When Mn solute atom at the [1-10]-axis Σ11 symmetric tilt CSL boundary on the (113) plane of fcc Ir (Ir-site substitution, d = 1.3 Å from the GB plane, GB area per solute 0.86 nm²) is calculated with r2SCAN meta-GGA (remark: this method missed its lab check), the segregation energy relative to a substitutional site in bulk Ir (negative = favorable segregation) is -0.11 eV.